With r²SCAN, we obtain for Mg6PtO8 (space group Cmmm) a magnetic moment of 0.00 μB per atom.

With r2SCAN+rVV10, we obtain for C3Ta3V (space group R3m, #160) a magnetic moment of 0.00 μB per atom.

With r2SCAN+D4, we obtain for ordered AuBr0.25Cl0.75 (space group Pmm2, #25) a magnetic moment of 0.00 μB per atom.

With GGA-PBE, we obtain for CaCl6CsY (space group P312, #149) a magnetic moment of 0.00 μB per atom.

Calculations on Mn4ScTh (space group Cmc2_1, #36) with r²SCAN yield a magnetic moment of 0.00 μB per atom.

With r2SCAN+U, we obtain for Li3O6TiV2 (space group C2/m, #12) a magnetic moment of 0.00 μB per atom.

Calculations on O6Pb2TcTi (space group Imm2, #44) with r²SCAN yield a magnetic moment of 0.20 μB per atom.

Calculations on CrIS (space group Pmmn, #59) with r2SCAN+rVV10 (remark: the magnetic order is undecided) yield a magnetic moment of 1.00 μB per atom.

Calculations on rock salt stannous sulfide (space group Fm-3m, #225) with r2SCAN+rVV10 yield a magnetic moment of 0.00 μB per atom.

Calculations on CuGa3Nb2 (space group P6_3/mmc, #194) with r²SCAN yield a magnetic moment of 0.00 μB per atom.

Calculations on FK2Lu2Pb2 (space group I4/mmm, #139) with r²SCAN yield a magnetic moment of 0.11 μB per atom.

Calculations on BiPd (space group Cmc2_1, #36) with r²SCAN yield a magnetic moment of 0.00 μB per atom.

Calculations on LiPO3 (space group Cc) with r²SCAN yield a magnetic moment of 0.00 μB per atom.

Calculations on tetragonal potassium aluminium tetrafluoride (space group P4/mbm, #127) with GGA-PBE yield a magnetic moment of 0.00 μB per atom.

With r²SCAN, we obtain for BaFe2KO4 (space group I-4, #82) a magnetic moment of 0.12 μB per atom.

Calculations on Fe9Si4Ti3 (space group R-3m, #166) with r²SCAN (remark: the magnetic order is undecided) yield a magnetic moment of 0.25 μB per atom.

Calculations on potassium hexafluoroaurate(V) (space group R-3, #148) with r²SCAN yield a magnetic moment of 0.00 μB per atom.

With r²SCAN, we obtain for Ag4Al3Cu2Li3 (space group I4/mmm, #139) a magnetic moment of 0.00 μB per atom.

Calculations on huntite-type B4O12Sc3Y with r²SCAN yield a magnetic moment of 0.00 μB per atom.

Calculations on ClF5Sc2 (space group C2/m, #12) with r2SCAN+rVV10 yield a magnetic moment of 0.00 μB per atom.

Calculations on FeN2V (space group P6_3/mmc, #194) with r²SCAN yield a magnetic moment of 0.69 μB per atom.

With r2SCAN+rVV10, we obtain for SrPbHf2O6 (space group Imm2) a magnetic moment of 0.00 μB per atom.

With r²SCAN, we obtain for chromium dinitride (space group P6_3/mmc, #194) a magnetic moment of 0.00 μB per atom.

Calculations on Fe4KSe4 (space group Amm2, #38) with r2SCAN+rVV10 yield a magnetic moment of 0.00 μB per atom.